Calculated properties

| crystal | space group | functional | remark | result |
|---|---|---|---|---|
| Al2Co2Ge | No. 164 | rMS-RPBEl | - | atomic volume 13.4 A^3/atom |
| AlAsGaSb | No. 156 | PBEsol | doubtful: two programs disagree under PBEsol | lattice thermal conductivity κ_L along c at 300 K 21.08 W/m-K |
| Lu2O12WY4 | No. 2 | PET-OMAD-S (machine-learned potential) | - | atomic volume 13.2 A^3/atom |
| Nb6VZn | I4/mmm | PET-OMat-S (machine-learned potential) | without LO-TO splitting | maximum zone-center phonon frequency (no LO-TO splitting) 226 cm-1 |